Simulation summary

With DD-RSH-CAM, we obtain for Y on Ga's site in luzonite Ga3AlAs4 in P-43m (an ordered alloy) an only thermodynamically stable charge state of 0.00 e.
Calculations on the aqueous oxidation of the Si(OH)F-Si back bond at an edge site of an H-capped Si10 cluster modelling silicon (100), by H₂O₂ with NH₃ (3 further explicit waters, etchant at 1 mol/L, its parts already together, multistep oxidation) with ωB97M-V/SMD//B3LYP-D4 (remark: this method missed its lab check) yield a ΔE_el(separated reactants → reactant complex) of -63.6 kJ/mol, an electronic energy of TS1 (Si–O bond formation and H transfer) relative to the separated reactants of -24.9 kJ/mol, an electronic energy of the intermediate adduct with respect to the isolated reactants of -78.4 kJ/mol, a ΔE_el of the second saddle point vs. separated reactants, Si-O forms, Si-Si breaks, O-O breaks and H transfer of -49.8 kJ/mol and an electronic energy ΔE of the product complex referenced to the free reactants of -583.0 kJ/mol.
With DD-PBE0 on HSE06 geometries, we obtain for the N_O–V_In center in InGaZnO₄ in P2/m, #10 (Ga and Zn ordered in rows, charge +1, spin 1/2, on the In site with 6 O at a mean 2.19 Å and the O site with 1 Ga and 3 In at a mean 2.15 Å, about C1 symmetry, nucleus: N with 2 O at 1.37 to 1.38 Å, part of the defect and with the most spin) a ¹⁴N Fermi contact hyperfine constant of 44.4 MHz, a ¹⁴N dipolar HFCC A_dip (A∥ = A_iso + 2A_dip) of 43.4 MHz, a quadrupolar coupling constant C_Q for nitrogen-14 of 5.12 MHz and a site spin magnetisation (Voronoi-cell integration) of 0.711 electrons.
Calculations on a C atom (in C11H10Co2O5; bonded to O and Co, and to 4 W of the surface) of the adsorbed product of the step CCTBA → CO* + C11H10Co2O5* (CCTBA dissociates at its Co-C bond) on clean W(110) surface (coverage 0.88 per nm²) with RPBE ΔSCF on r²SCAN+rVV10 geometries (remark: its lab check passed, but had no case like this; the product may have lower forms) yield a C 1s core-level binding energy relative to E_F (calibrated against one experimental peak) of 284.56 eV.
Calculations on intact adsorbed ZrCl4 on a-Si₂N₂O with 1.7 NH₂/nm², 3.4 OH/nm² and 3.4 NH/nm² (coverage 0.85 per nm²) with r²SCAN on r²SCAN+rVV10 geometries (remark: one small patch, and a learned potential made the glass; the surface is metastable, as it has a lower form) yield an adsorbate-induced vacuum level shift relative to the adsorbate-free surface of 1.15 eV.
Calculations on an As dangling bond (backed by one As, one Ga and one In) with added OH near the interface of Al2O3 on As-terminated In0.5Ga0.5As(001) (1.3 Å into the In0.5Ga0.5As from interface 2, the lower As-terminated (001) face of In0.5Ga0.5As against Al2O3) with r²SCAN (remark: one site in one model; the passivant doesn't stay bonded at the defect; the defect moves or rebonds away from this site; its depth differs with its charge; this method missed its lab check) yield a d(O-H), q = -2 of 0.975 Å, an O-H stretch harmonic vibrational frequency in the -2 charge state of 3455 cm⁻¹, an anharmonic ν(O-H), q = -2 of 3161 cm⁻¹, a harmonic O–D stretching frequency, charge state -2 of 2515 cm⁻¹ and an anharmonic O-D LVM wavenumber, q = -2 of 2361 cm⁻¹.
Calculations on an individual W adatom on Cu(100) in the presence of 0.25 ML of coadsorbed C with r²SCAN+rVV10 (remark: the adatom is metastable, as it's lower once it enters or rearranges the surface; functionals disagree on its spin; the added element's arrangement is assumed) yield a d_min(adatom–C) at the lowest-energy adsorption site of 1.95 Å, a height above the topmost atom of the clean surface at the most stable adsorption site of 1.57 Å and an adatom local spin magnetic moment, magnitude, by Hirshfeld analysis at the energetically most favorable site of 1.23 μ_B.
With RPBE//rev-vdW-DF2, we obtain for the reaction Rh(CH₂CHCH₂)(CO)₂* → Rh(CH₂CHCH₂)(CO)* + CO* on Al/Rh-terminated RhAl(110) precovered with 4.0 Al(CH₃) per nm² (1.01 nm² cell) a reverse reaction barrier with respect to separately adsorbed products of 1.19 eV, an energy of the activated complex relative to the reactant in the gas phase of -0.37 eV and a coverage-induced shift of the transition-state energy from its clean-surface value, both relative to the gas phase of 0.90 eV.
Calculations on substitutional Br on a top-layer Ti site of the Si/Ti-terminated C54 TiSi₂(131) surface (axes a < b < c, Br relaxes off the site) with BEEF-vdW on rescaled rev-vdW-DF2 geometries (remark: the same calculation in rev-vdW-DF2 missed its lab check on pure metals; metastable, as the impurity lies lower away from the site; reference state: a host atom moved far off its site; reference state: metastable, as a structure with a displaced host atom lies lower) yield a segregation energy E_seg with respect to the same type of site at a depth of 4.6 Å (negative if this site is favoured) of -5.36 eV.
With ωB97X-D3(BJ), we obtain for the reactant complex of the gas-phase protolysis VCl4 + (CH3)2NNH2 → V(CH3N(CH3)NH)Cl3 + HCl (doublet) a distance between the V and Cl atoms whose bond is broken in the reaction of 2.17 Å, a Mayer bond order of the V–Cl bond broken in the reaction of 1.07, a distance between the H and N atoms whose bond is broken in the reaction of 1.02 Å, a Mayer bond order of the H–N bond broken in the reaction of 0.97, a V–N distance (bond formed in the reaction) of 2.28 Å and a Mayer bond order of the V–N bond formed in the reaction of 0.46.
With r²SCAN+rVV10 with HSE06 band edges, we obtain for the point defect Hᵢ in GaAlSb₂ in P4̄m2, #115 (an ordered alloy, with the pure elements as reservoirs) (remark: a lower state may be missing; not checked against measurements) a formation energy ΔE_f with the Fermi level at the center of the bandgap of 1.18 eV and a defect charge state q (E_F at midgap) of -1 e.
With RPBE//rev-vdW-DF2, we obtain for the reaction ZrCpCl3* + SiCl3* → ZrCpCl2* + SiCl4* on Si-terminated ZrSi2(021) (axes c < a < b) (remark: only an estimate, as no saddle converged; further bonds break past the saddle) an activation energy E_a (reference: reactants adsorbed separately) of 1.04 eV.
Calculations on an In atom (with a share of the trapped electrons; neighbours O at 2.16, 2.18, 2.25, 2.44 and 2.52 Å; nearest metal In at 3.24 Å; 2.05 Å from the defect) at an O vacancy (charge 0; the missing O was bonded to 4 In; nearest metals In at 1.8 Å, In at 2.0 Å, In at 2.4 Å, In at 2.6 Å and In at 3.3 Å) in amorphous ternary oxide containing indium and gallium in a mole ratio of 3 to 1 with HSE06 ΔSCF on r²SCAN geometries (remark: not checked against measurements; a learned potential made the glass; it may ionize in a larger cell) yield an In 3d binding energy relative to the average for indium in the defect-free film of -0.13 eV.
Calculations on Rh-site Ar impurity at the edge dislocation (b = 1/2⟨110⟩) in Rh in Fm3̄m, #225 (Burgers vector 1/2⟨110⟩, line along ⟨112⟩, glide plane (111), one defect per 9.3 Å of line) with GGA-PBEsol yield an Ar nearest-neighbour distance in bulk of 2.74 Å and a Löwdin charge of Ar in the bulk of 0.33 e.
Calculations on Sn–O bond cleavage in Sn(OH)₃-OSn(OH)₂CH₃ (tin-oxo photoresist cluster model) by H₃PO₄ in aqueous solution (3 further explicit waters, etchant at 1 mol/L, an alternative to the lowest path found, a path on which the metal first binds the new group) with LC-ωPBE-D3(BJ)/SMD//B3LYP-D4 (remark: this method missed its lab check; rough, as a constrained structure stands in for a saddle; the metal has fewer neighbors than in many solids, so may react far more easily than its film; the metal may hold too few waters; ωB97M-V's barriers on metals are below measured ones; forms with a further bridge, which can be much lower, were left out) yield an activation free energy at 25 °C (largest rise from the reactants or any earlier minimum) of 43.2 kJ/mol.
Calculations on the gas-phase dissociative ionization e⁻ + B(NH2)(NHtBu)2 → B(NHtBu)2 + NH2⁺ + 2 e⁻ with r²SCAN-D4//ωB97X-D3(BJ) (remark: not checked against measurements) yield a minimum energy thermochemically required for the reaction at 0 K of 15.87 eV.
Calculations on one adsorbed C atom on an Al(110) substrate with RPBE (remark: the same calculation in r2SCAN+rVV10 missed its lab check on barriers) yield an adatom migration barrier for hopping in the most favorable direction of 0.529 eV and a surface migration energy by the hopping mechanism, second easiest direction of 0.625 eV.
Calculations on the adsorbed product of the step SiH2(NEt2)2 → SiH2(NEt2)* + NEt2* on bare w-ZnO(101̄0) (coverage 0.75 per nm²) with r²SCAN on r²SCAN+rVV10 geometries (remark: the product may have lower forms) yield an adsorbate-induced vacuum level shift relative to the adsorbate-free surface of -1.06 eV.
Calculations on an ordered monolayer of the amine C12H27N (R-NH2 → RNH2*, R = dodecyl) on clean (100) facet of MgO (3.25 molecules per nm², 2 per cell) with rev-vdW-DF2 (remark: this kind of calculation missed its lab check) yield a monolayer thickness d between the uppermost atoms of the uncoated substrate and of the molecules, neglecting H of 10.8 Å.
Calculations on Al solute in Ni₂Si in Pnma, #62 (rich limits set by the pure elements or spontaneous vacancies, ignoring other compounds) with PBEsol on r²SCAN geometries (remark: the same calculation in r2SCAN missed its lab check) yield an equilibrium activation energy Q for diffusion via Ni vacancies in the Ni-rich limit, measured from its lowest-energy site of 5.00 eV and an activation energy for Ni-vacancy-mediated diffusion at equilibrium under Si-rich conditions, referenced to the most stable site of 1.50 eV.
With optB88-vdW//rev-vdW-DF2, we obtain for CHCCHCHC(a) → CHCHC(a) + CHC(a) on the iridium (100) surface (remark: not checked against measurements) a reaction energy E_rxn, non-interacting separate adsorbates of 0.35 eV.
Calculations on the point defect C_Si in β-Si₃N₄ in P6₃/m, #176 (net spin 1 μB at charge +1 and 0 μB at charge 0) with DD-r²SCAN (remark: such values missed their lab check) yield a lattice relaxation energy in charge state 0, starting from the relaxed structure of charge state +1 of 1.64 eV.
Calculations on the dissociation of adsorbed MoO₂Br₂ into adsorbed MoO₂Br and Br on Br-precovered Mo(321) (6.3 Br atoms per nm²) (1.11 nm² cell) with harmonic transition-state theory on r²SCAN+rVV10//rev-vdW-DF2 (remark: the same calculation in rev-vdW-DF2 missed its lab check on clean surfaces' barriers; the saddle has no imaginary mode on a rigid slab; the layer rearranges into a higher form than its reference, and a lower one may exist; may be too fast, as any rise to the separated fragments isn't counted) yield a log10 of the reactive sticking coefficient at 300 °C, neglecting site blocking by the layer of 0.0.
With LAK on r²SCAN geometries, we obtain for Zn2SnO4 (P4122) with Mo on 25% of the Sn sites (3.1×10²¹ cm⁻³) (periodic array of neutral dopants, at the undoped r2SCAN lattice, no spin-orbit coupling) (remark: not checked against measurements) a calculated mean height above the valence band edge of the majority-spin impurity band in the forbidden gap of 1.66 eV, a calculated offset from the valence band maximum to the bottom of the majority-spin in-gap dopant band of 1.51 eV, a calculated top of the majority-spin in-gap impurity band relative to the VBM of 1.80 eV, an occupancy of the majority-spin in-gap impurity band of 100 %, a fraction of the majority-spin in-gap impurity band localized on Mo of 72 % and a contribution of the atoms neighboring Mo to the majority-spin in-gap impurity band of 17 %.
With optB88-vdW//rev-vdW-DF2, we obtain for the reaction Al(C2H5)(dmap)* → Al(C2H5)* + dmap* on Al/Cu-terminated θ-CuAl2(101) (dmap: 1-dimethylamino-2-propoxide) (remark: the same calculation in rev-vdW-DF2 missed its lab check) a barrier height from the adsorbed reactant to the transition state of 1.49 eV.
Calculations on the aqueous conversion of [Ni(C3H4N2)2(OH)(H2O)3]⁺ (octahedral, triplet, ligand bound by 2 ring N, protonated at ring N ×2) to [Ni(C3H4N2)2(OH)(H2O)]⁺ (square planar, singlet, ligand bound by 2 ring N, protonated at ring N ×2) (balanced by liquid water; ligand, in any protonation state: pyrazole) with LC-ωPBE-D3(BJ)/SMD//B3LYP-D4 with no outer waters (remark: not checked against measurements) yield a standard Gibbs energy change at 25 °C of 36.8 kJ/mol.
Calculations on the etch step *ZrF4 + HCl(g) → *ZrF4-Cl + H (on 1 O), where Cl is shared with Zr (HCl splitting its H-Cl bond) on fluorinated monoclinic ZrO2(-111), with 18.0 F per nm² (at a site with one Zr that starts bonded to O at 1.97, O at 1.99, O at 2.24, F at 2.02, F at 2.07, F at 2.16 and F at 2.36 Å, 1.33 nm² cell) with HSE06-D3(BJ)//r²SCAN+rVV10 (remark: the product is barely a minimum; the surface is metastable, as it has a lower form) yield a calculated energy gap E_g of the thin slab with its surface states after reaction, before product desorption of 4.77 eV.
Calculations on a C atom (in C2H3O2; bonded to 3 H and C) of reacted acetic acid (split into C2H3O2 (on Ti) and H (on O)) on clean rutile TiO₂(110) (coverage 0.87 per nm²) with r²SCAN ΔSCF on r²SCAN+rVV10 geometries (remark: other products may be lower) yield a BE(C 1s) relative to E_vac of the surface prior to adsorption (single-line experimental calibration) of 291.23 eV.
Calculations on the point defect Bᵢ in Ta in P4₂/mnm, #136 (most stable site, B next to 7 Ta, B taken from B2H6 with release of H2) with RPBE on rescaled r²SCAN geometries (remark: the same calculation in r2SCAN missed its lab check on heats of solution) yield a solution energy without ZPE correction of -0.23 eV and a dissolution energy with r2SCAN zero-point correction of -0.56 eV.
Calculations on an O atom (bonded to 1 Ga and 2 Zn; to 1 Ga and 3 Zn without the defect; 2.82 Å from the defect) at an O vacancy holding two H (charge 0; as two H on metals; the missing O was bonded to 1 Ga and 3 Zn; nearest metals Ga at 1.8 Å, Zn at 2.0 Å, Zn at 2.7 Å, Zn at 2.8 Å and Zn at 3.1 Å) in amorphous ternary oxide containing gallium and zinc in a mole ratio of 1 to 5 with LAK on r²SCAN geometries (remark: such values missed their lab check; a learned potential made the glass) yield an electric quadrupole coupling constant C_Q of the O-17 nucleus of 2.01 MHz.
With r²SCAN molecular dynamics, we obtain for the recoil ejection of Hf from the surface of monoclinic HfO₂(001) fluorinated with 7.6 bridging F/nm² (kick 50° from the outward normal at a random open azimuth to the Hf atom, which has 4 Hf-O and 2 Hf-F bonds to the surface and lies 1.13 Å below the highest atom, 1.06 nm² cell at 0 K, one trajectory after a recoil of 36.23 eV) (remark: may be off, as the trajectory didn't conserve energy well) an increase in potential energy at t = 13.06 fs of 3.54 eV, an increase in potential energy at t = 25.58 fs of 6.29 eV, an increase in potential energy at t = 39.04 fs of 7.27 eV, an increase in potential energy at t = 53.55 fs of 12.50 eV, an increase in potential energy at t = 71.32 fs of 14.80 eV and an increase in potential energy at t = 92.56 fs of 16.89 eV.
Calculations on polar orthorhombic (Pca21) ZrO2 with Ga on 6.25% of the cation sites and compensating vacancies on 1.56% of the O sites ((111) film at -1% biaxial strain, one quasi-random Zr30Ga2O63 cell, uniform polarization reversal with the polar and spacer layers swapping roles) with r²SCAN+rVV10 (remark: the polar phase is strongly distorted) yield an average anion displacement relative to the cations of 0.410 Å and an effective charge per anion over the polarization reversal path of -1.97 e.